crystal & case & functional & remark & segregation energy from a substitutional site in bulk Cu (negative if bound) (most stable site) [eV] \\
\hline
Ni at the Σ13 (431)[-111] symmetric tilt grain boundary in fcc Cu & one solute atom per 0.98 nm² & DFT (r2SCAN) & this method missed its lab check & 0.02 \\